DFT results

* Ti(N(CH3)2) adsorbed on Al-terminated Al3Ti(110) precovered with 8.6 C per nm², lateral cell area: 1.4 nm²: rev-vdW-DF2 (remark: the surface itself rearranges; the layer rearranges into a lower form than its reference; the layer has a lower arrangement that the search missed; may include a further rebuilding of the surface) nearest surface Al distance from adsorbate Ti 2.60 Å, d_min(Ti_ads-Ti_surf) 3.15 Å, nearest surface Al distance from adsorbate N 1.96 Å, Ti-N bond length of the adsorbed species 2.14 Å, C-N bond length of the adsorbed species 1.48 Å